First-principles data

Crystal & Symmetry & Case & Functional & Density of states within about 0.2 eV of the Fermi energy [states/eV per atom] \\
\hline
Ti3MoCN3 & Amm2 & -1% biaxial strain in the (001) plane & LDA & 0.329 \\